baddeleyite-type hafnia, Sc-W pair (Sc_Hf–W_Hf), ground-state structure at each charge state q | r2SCAN meta-GGA (remark: the supercell may bias an open shell's anisotropy; not checked against measurements) | sensitivity of the defect formation energy to biaxial tensile strain in the (001) plane, charge state -1, electron chemical potential at the VBM: 8 meV/% | strain sensitivity of the charged-state formation energy at the VBM, q = -1, uniaxial tensile stress along [100], signed per unit tensile strain: -37 meV/%
HZO (space group Pc), F-Sc pair (F_O–Sc_Hf), ordered alloy, lowest-energy configuration for each charge state | DD-r²SCAN (remark: the supercell may bias an open shell's anisotropy; not checked against measurements) | sensitivity of the defect formation energy to biaxial tensile strain in the (001) plane, charge state -1, electron chemical potential at the VBM: -42 meV/% | strain sensitivity of the charged-state formation energy at the VBM, q = -1, uniaxial tensile stress along [100], signed per unit tensile strain: 26 meV/%
zircon-type ZrSiO4, P-vacancy pair (P_Si–Vac_Si), ground-state structure at each charge state q | r2SCAN meta-GGA (remark: the supercell may bias an open shell's anisotropy; not checked against measurements) | slope of the defect formation energy versus biaxial strain in the (001) plane (tensile positive) for charge state 0: -115 meV/% | dE_f/dε for uniaxial stress ∥ [100] (ε > 0 in tension, q = 0, min. over orientations): -105 meV/% | highest slope of formation energy vs. tensile strain among defect orientations, uniaxial stress along [100], charge 0: -5 meV/%
sapphire (aluminum oxide), C-Mg pair (C_Al–Mg_Al), ground-state structure at each charge state q | HSE06 hybrid DFT (remark: the supercell may bias an open shell's anisotropy; not checked against measurements) | sensitivity of the defect formation energy to biaxial tensile strain in the (001) plane, charge state +1, electron chemical potential at the VBM: 26 meV/% | lowest slope of formation energy vs. tensile strain among defect orientations, uniaxial stress along [100], charge +1, Fermi level at the valence band maximum: -11 meV/% | strain coefficient of the formation energy (tension positive) for uniaxial loading along [100] with free lateral relaxation, most positive over orientations, charge +1, Fermi level at EV: 29 meV/%
cuprite copper(I) oxide, Zn-H pair (Zn_Cu–H_i), ground-state structure at each charge state q | r2SCAN meta-GGA (remark: the supercell may bias an open shell's anisotropy; not checked against measurements) | lower bound over defect orientations of the formation energy change per unit tensile biaxial strain in the (001) plane, charge -1, Fermi level at VBM: -25 meV/% | largest (most positive) strain derivative of the formation energy among defect orientations, (001) biaxial tension, charge state -1, Fermi level at the valence band maximum: 38 meV/% | lowest slope of formation energy vs. tensile strain among defect orientations, uniaxial stress along [110], charge -1, Fermi level at the valence band maximum: -21 meV/% | strain coefficient of the formation energy (tension positive) for uniaxial loading along [110] with free lateral relaxation, most positive over orientations, charge -1, Fermi level at EV: 30 meV/%
MgO (space group Fm-3m), Li on Mg's site next to N on O's site, in its lowest form at each charge | r2SCAN meta-GGA (remark: the supercell may bias an open shell's anisotropy; not checked against measurements) | lower bound over defect orientations of the formation energy change per unit tensile biaxial strain in the (001) plane, charge -1, Fermi level at VBM: -53 meV/% | largest (most positive) strain derivative of the formation energy among defect orientations, (001) biaxial tension, charge state -1, Fermi level at the valence band maximum: -42 meV/% | lowest slope of formation energy vs. tensile strain among defect orientations, uniaxial stress along [110], charge -1, Fermi level at the valence band maximum: -25 meV/% | strain coefficient of the formation energy (tension positive) for uniaxial loading along [110] with free lateral relaxation, most positive over orientations, charge -1, Fermi level at EV: -20 meV/%
m-zirconium dioxide, Ca-vacancy pair (Ca_Zr–Vac_O), ground-state structure at each charge state q | DD-r²SCAN (remark: the supercell may bias an open shell's anisotropy; not checked against measurements) | sensitivity of the defect formation energy to biaxial tensile strain in the (001) plane, charge state -1, electron chemical potential at the VBM: -89 meV/% | strain sensitivity of the charged-state formation energy at the VBM, q = -1, uniaxial tensile stress along [100], signed per unit tensile strain: -85 meV/%
tetragonal rutile stannic oxide, Au replacing Sn, ground-state structure at each charge state q | DD-r²SCAN (remark: the supercell may bias an open shell's anisotropy; not checked against measurements) | slope of the defect formation energy versus biaxial strain in the (001) plane (tensile positive) for charge state 0: 58 meV/% | slope of defect formation energy vs. axial tensile strain, uniaxial stress in the [100] direction, q = 0: 12 meV/%
HfSiO4 (space group I41/amd), Ti on Hf's site next to interstitial H, in its lowest form at each charge | DD-r²SCAN (remark: the supercell may bias an open shell's anisotropy; not checked against measurements) | slope of the defect formation energy versus biaxial strain in the (001) plane (tensile positive) for charge state 0: -13 meV/% | dE_f/dε for uniaxial stress ∥ [100] (ε > 0 in tension, q = 0, min. over orientations): -30 meV/% | highest slope of formation energy vs. tensile strain among defect orientations, uniaxial stress along [100], charge 0: 18 meV/%
β-Ga2O3 (space group C2/m), Be on Ga's site next to Cl on O's site, in its lowest form at each charge | DD-r²SCAN (remark: the supercell may bias an open shell's anisotropy; not checked against measurements) | sensitivity of the defect formation energy to biaxial tensile strain in the (001) plane, charge state +1, electron chemical potential at the VBM: -12 meV/% | strain sensitivity of the charged-state formation energy at the VBM, q = +1, uniaxial tensile stress along [100], signed per unit tensile strain: -10 meV/%
bixbyite indium(III) oxide, Ga-Mo pair (Ga_In–Mo_In), ground-state structure at each charge state q | HSE06 hybrid DFT (remark: not checked against measurements) | lower bound over defect orientations of the formation energy change per unit tensile biaxial strain in the (001) plane, charge +3, Fermi level at VBM: 57 meV/% | largest (most positive) strain derivative of the formation energy among defect orientations, (001) biaxial tension, charge state +3, Fermi level at the valence band maximum: 69 meV/% | lowest slope of formation energy vs. tensile strain among defect orientations, uniaxial stress along [110], charge +3, Fermi level at the valence band maximum: -16 meV/% | strain coefficient of the formation energy (tension positive) for uniaxial loading along [110] with free lateral relaxation, most positive over orientations, charge +3, Fermi level at EV: 62 meV/%
rutile GeO2 (space group P42/mnm), Hg on Ge's site, in its lowest form at each charge | HSE06 hybrid DFT (remark: the supercell may bias an open shell's anisotropy; not checked against measurements) | sensitivity of the defect formation energy to biaxial tensile strain in the (001) plane, charge state -1, electron chemical potential at the VBM: -327 meV/% | strain sensitivity of the charged-state formation energy at the VBM, q = -1, uniaxial tensile stress along [100], signed per unit tensile strain: -90 meV/%
α-quartz silicon dioxide, Mg-Mg pair (Mg_Si–Mg_Si), ground-state structure at each charge state q | HSE06 hybrid DFT (remark: the supercell may bias an open shell's anisotropy; depends on the cell's size; not checked against measurements) | sensitivity of the defect formation energy to biaxial tensile strain in the (001) plane, charge state -1, electron chemical potential at the VBM: -167 meV/% | lowest slope of formation energy vs. tensile strain among defect orientations, uniaxial stress along [100], charge -1, Fermi level at the valence band maximum: -92 meV/% | strain coefficient of the formation energy (tension positive) for uniaxial loading along [100] with free lateral relaxation, most positive over orientations, charge -1, Fermi level at EV: -67 meV/%
beta-silicon nitride (space group P6_3/m), Al-C pair (Al_Si–C_N), ground-state structure at each charge state q | DD-r²SCAN (remark: the pair may not be bound; the supercell may bias an open shell's anisotropy; not checked against measurements) | sensitivity of the defect formation energy to biaxial tensile strain in the (001) plane, charge state -1, electron chemical potential at the VBM: -173 meV/% | lowest slope of formation energy vs. tensile strain among defect orientations, uniaxial stress along [100], charge -1, Fermi level at the valence band maximum: -61 meV/% | strain coefficient of the formation energy (tension positive) for uniaxial loading along [100] with free lateral relaxation, most positive over orientations, charge -1, Fermi level at EV: -37 meV/%
CaF2 (space group Fm-3m), interstitial F next to interstitial F, in its lowest form at each charge | HSE06 hybrid DFT (remark: the spin is unsure; the supercell may bias an open shell's anisotropy; not checked against measurements) | lower bound over defect orientations of the formation energy change per unit tensile biaxial strain in the (001) plane, charge +1, Fermi level at VBM: -166 meV/% | largest (most positive) strain derivative of the formation energy among defect orientations, (001) biaxial tension, charge state +1, Fermi level at the valence band maximum: -157 meV/% | lowest slope of formation energy vs. tensile strain among defect orientations, uniaxial stress along [110], charge +1, Fermi level at the valence band maximum: -52 meV/% | strain coefficient of the formation energy (tension positive) for uniaxial loading along [110] with free lateral relaxation, most positive over orientations, charge +1, Fermi level at EV: -29 meV/%
A-lanthana, Hf-vacancy pair (Hf_La–Vac_O), ground-state structure at each charge state q | HSE06 hybrid DFT (remark: not checked against measurements) | sensitivity of the defect formation energy to biaxial tensile strain in the (001) plane, charge state +3, electron chemical potential at the VBM: 155 meV/% | lowest slope of formation energy vs. tensile strain among defect orientations, uniaxial stress along [100], charge +3, Fermi level at the valence band maximum: 24 meV/% | strain coefficient of the formation energy (tension positive) for uniaxial loading along [100] with free lateral relaxation, most positive over orientations, charge +3, Fermi level at EV: 30 meV/%